Calculated properties

| formula | case | functional | remark | mean length of the B-N bonds to the surface [Å] | mean length of the O-Ti bonds to the surface [Å] | mean Bader charge of a molecule's largest adsorbed fragment [e] | change in the cell's dipole moment from the uninhibited surface (positive if its positive end points outward) [e Å] |
|---|---|---|---|---|---|---|---|
| clean TiN(100) surface | inhibitor layer of pinacolborane (bound by HBpin → HBpin*), 1.78 nm² cell, 0.6 molecules per nm² | r2SCAN+rVV10 | its electronic state is in doubt | 1.54 | 2.16 | -0.05 | 0.19 |